Compound, System, Method, Remark, Mean Born effective charge of Hf [e], Mean Born effective charge of O [e], Mean Born effective charge of S [e]
"S-for-anion substituted P42/nmc HfO2, 3.12% of the anion sites", "stress-free, Hf32O62S2 cell", r2SCAN+rVV10, "the tetragonal cell is distorted, and is tetragonal only on average", 5.24, -2.64, -1.93